HSE06 predicts that monoclinic PtO2N2Cl6 (P2_1/c, #14) has a computed band gap of 2.51 eV.